Computed values

| compound | symmetry | case | theory | remark | result |
|---|---|---|---|---|---|
| 4H-silicon carbide | - | B_Si–O_i, 4H polytype, charge 0, spin 1/2, on the hexagonal site of Si, about C1 symmetry, nucleus: B with 1 O at 1.38 Å and 2 C at 1.59 Å, part of the defect, 2.59 Å from the atom with the most spin | PBEsol on HSE06 geometries | - | ¹¹B isotropic HFCC -0.72 MHz; b(¹¹B) (A∥ = a + 2b) 2.30 MHz; e²qQ/h for ¹¹B 3.96 MHz; net unpaired spin inside the atomic Voronoi polyhedron 0.024 electrons |
| gas-phase dissociation SiCl4(PMe3)⁻ → SiCl3(PMe3) + Cl⁻ | - | - | ωB97M-V//ωB97X-D3(BJ) | not checked against measurements | ΔE_diss(0 K) 1.32 eV |
| zirconium mononitride (ZrN) | Fm-3m | free-standing [100] nanowire (d = 0.63 nm), 12 atoms per unit cell, composition Zr6N6 | r2SCAN | - | density of states at the Fermi level 0.352 states/(eV atom) |
| amorphous SiO2 with 4.1 OH per 100 Å² of surface | - | reaction [C2H3O2]* + Hf(NEtMe)4 → NEtMe* + [C2H3O2]Hf(NEtMe)3 (Hf(NEtMe)4 = tetrakis(ethylmethylamido)hafnium) at a full inhibitor layer of acetic acid (bound by AcOH + OH* → C2H3O2* + H2O; 3.4 per nm²), less one molecule per cell,, 1.45 nm² surface unit cell, gas-phase pressure of 10 Pa | transition-state theory on ωB97M-V//r²SCAN+rVV10 | not checked against measurements; from a constrained structure, not a true saddle; one patch of a glass that a learned potential made; the slab has a lower form; with estimated vibrations | log10 of the first-order rate constant for reaction of the adsorbed species, in s⁻¹, at 250 °C 8.7 |